Q: What does PET-MAD-S 1.6 (machine-learned potential) give for InAl$_{3}$Mg$_{4}$ [No. 166]?
A: The elastic constant C44 is 30.78 GPa, the highest zone-centre vibration of the computed cell is 297.0 cm⁻¹, the energy of mixing from MgAl and MgIn in the R-3m structure is 15.46 meV/atom, the Poisson's ratio (Hill average) is 0.271, the longitudinal speed of sound in a polycrystal is 5.378 km/s and the transverse speed of sound in a polycrystal is 3.016 km/s.

Q: What does DFT-PBEsol give for the (100) face of TaYO$_{4}$ [No. 4] (5.1 Å slab)?
A: The electron affinity is 3.8 eV.

Task: estimate the r²SCAN+D4 result for a sheet of InAlS3 [Cm] (2 layers).
Answer: calculated smallest direct gap 2.112 eV

Q: What does rev-vdW-DF2 give for iodine at the tellurium position (ITe) (next to 3 Ta) in MoTaSe$_{2}$Te$_{2}$ [No. 156] (substituted fraction x = 1/8)?
A: The substitution energy is -0.7 eV.

Task: estimate the r²SCAN+D3(BJ) result for the (0001) face of Mg$_{2}$Li [No. 194] (7.6 Å slab).
Answer: work function 3.9 eV

Task: estimate the DFT-r2SCAN result for the (0001) face of PbTi$_{3}$ [No. 194] (4.7 Å slab).
Answer: surface energy 1.5 J/m²

Q: What does DFT-PBEsol give for the (11$\bar{2}$0) face of Zn$_{4}$S$_{3}$Se [No. 156] (9.6 Å slab)?
A: The ionization energy is 5.9 eV.

Task: estimate the DFT-PBEsol result for the (001) face of orthorhombic CrB (7.2 Å slab).
Answer: surface energy 4.3 J/m²